First-principles data

Task: estimate the r2SCAN result for LaNiAgSn2 (P4/nmm).
Answer: real part ε_1 of the complex permittivity for 633 nm light 1.4 and imaginary relative permittivity (2nk) at 633 nm 15

Task: estimate the r2SCAN result for MnAuAl (P63/mmc).
Answer: real part ε_1 of the complex permittivity for 633 nm light 3.6 and imaginary relative permittivity (2nk) at 633 nm 22

Task: estimate the r2SCAN+rVV10 result for Sb (Pmma).
Answer: real part ε_1 of the complex permittivity for 633 nm light -37 and imaginary relative permittivity (2nk) at 633 nm 28

Task: estimate the r2SCAN result for Zr8Co2C (C2/m).
Answer: real part ε_1 of the complex permittivity for 633 nm light -0.93 and imaginary relative permittivity (2nk) at 633 nm 21

Task: estimate the r2SCAN result for Pd3CaB (P2_1/m).
Answer: real part ε_1 of the complex permittivity for 633 nm light 2.6 and imaginary relative permittivity (2nk) at 633 nm 16

Q: What does r2SCAN give for CuPd6Sb (C2/m)?
A: The real part ε_1 of the complex permittivity for 633 nm light is -9.3 and the imaginary relative permittivity (2nk) at 633 nm is 20.

Q: What does r2SCAN give for Y2RhIrGa4 (Amm2)?
A: The real part ε_1 of the complex permittivity for 633 nm light is -1.0 and the imaginary relative permittivity (2nk) at 633 nm is 18.

Q: What does r2SCAN give for VPt6Sb (P4/mmm)?
A: The real part ε_1 of the complex permittivity for 633 nm light is 9.4 and the imaginary relative permittivity (2nk) at 633 nm is 34.

Task: estimate the r2SCAN result for SnGaSr (P6_3/mmc).
Answer: real part ε_1 of the complex permittivity for 633 nm light 10 and imaginary relative permittivity (2nk) at 633 nm 22

Q: What does r2SCAN give for Mo3Nb2Hf (P4/mmm)?
A: The real part ε_1 of the complex permittivity for 633 nm light is -3.8 and the imaginary relative permittivity (2nk) at 633 nm is 18.

Q: What does r2SCAN give for TiHfCAs (P6_3mc)?
A: The real part ε_1 of the complex permittivity for 633 nm light is 7.5 and the imaginary relative permittivity (2nk) at 633 nm is 15.

Task: estimate the r2SCAN result for Ti3PtC (R-3c).
Answer: real part ε_1 of the complex permittivity for 633 nm light 8.7 and imaginary relative permittivity (2nk) at 633 nm 14

Q: What does r2SCAN give for ZnAg9Mg2 (P4/mmm)?
A: The real part ε_1 of the complex permittivity for 633 nm light is -16 and the imaginary relative permittivity (2nk) at 633 nm is 1.8.

Q: What does r2SCAN give for Cu2Ni5Ta (I4/mmm)?
A: The real part ε_1 of the complex permittivity for 633 nm light is -7.7 and the imaginary relative permittivity (2nk) at 633 nm is 35.

Q: What does r2SCAN give for GeP4 (P2_1/c)?
A: The real part ε_1 of the complex permittivity for 633 nm light is 14 and the imaginary relative permittivity (2nk) at 633 nm is 22.

Task: estimate the r2SCAN result for Mn23C6 (Fm-3m).
Answer: real part ε_1 of the complex permittivity for 633 nm light 5.2 and imaginary relative permittivity (2nk) at 633 nm 27